Simulation summary

hafnium zirconate (HfZrO₄) (space group Pc), Sc on the Hf site paired with Sc on the Hf site, polar orthorhombic phase, Hf and Zr in alternate (001) planes, charge -1, spin 1/2, about C1 symmetry, nucleus: O with 1 Hf at 2.02 Å, 1 Zr at 2.12 Å and 1 Sc at 2.16 Å, 2.68 Å from the atom with the most spin by DD-PBE0 on HSE06 geometries (remark: this charge is never the stable one; the sign means little, as η is near 1) -> e²qQ/h for ¹⁷O 0.83 MHz
missing O atom near the interface of a GeO₂ film on Ge(001), 5.1 Å into the amorphous GeO2 from interface 2, total charge 0, reaction: Ge-Ge + a free H atom → Ge• + H-Ge, or a bridge of H by r²SCAN+rVV10 (remark: one path at one site in one model; may include a change elsewhere in the stack; not checked against measurements) -> final-state energy referenced to the neutral site and a free hydrogen atom -2.35 eV
wz-Al₀.₆₇Sc₀.₃₃N:Ca,Si with 8.33% Ca and 8.33% Si as percentages of all cation sites, stress-free, one quasi-random Al24Sc16Si4Ca4N48 cell, uniform polarization reversal through the layered hexagonal structure by r²SCAN+rVV10 (remark: this method missed its lab check; real films switch at far lower fields) -> ideal coercive field from the steepest point of the switching energy profile, forward 15.0 MV/cm, intrinsic coercive field from max. dE/dP along the path, backward switching 13.6 MV/cm
diamond(100)-2×1 with two H per surface dimer, one on each atom, etch step H2O2(g) → H2O (near the surface, with no covalent bond to it) + O (on a further C and a further H), with the surface's C-H parted (the first reaction of H2O2 near the C-C back bond of (*C)2(*CH)CH), 1.01 nm² cell by r²SCAN+rVV10 -> ZPE correction to the adsorption energy before reaction 0.03 eV, ZPE correction to the reaction energy (separated reactants → product) 0.07 eV
dissociation of adsorbed SiH₂OCH(CH₃)₂ into adsorbed CH₃CH(CH₃)O and SiH₂ on Si/Ti-terminated C54-TiSi₂(131) (axis setting a < b < c) by rev-vdW-DF2 (remark: not checked against measurements) -> surface reaction energy ΔE, each adsorbate in its own cell -0.35 eV
α-gallium sesquioxide (space group R3̄c), Cr on the Ga site, neutral, 3 unpaired electrons, 1e20 defects/cm³, averaged over directions by HSE06 (partly with r²SCAN force constants) + T-matrix and Boltzmann transport (remark: the same calculation in r2SCAN missed its lab check; leaves out scattering by the defect's spin or reorientation) -> κ_lat at 300 K with the defects modeled as pure mass disorder 14.6 W m-1 K-1, κ_lat at 300 K with the defect modeled as a pure force-constant perturbation 14.5 W m-1 K-1
rhombohedral LaAlO3 (space group R-3c), Ga on La's site by r²SCAN with HSE06 band edges -> highest stable charge state 2 e, lowest value of q among the stable charge states -2 e
reaction AlH2(Cp)* → AlH2* + (Cp)* on Al-terminated D023-ZrAl3(110) by optB88-vdW//rev-vdW-DF2 (remark: this method puts whole depositions too far uphill) -> surface reaction energy ΔE, each adsorbate in its own cell 0.40 eV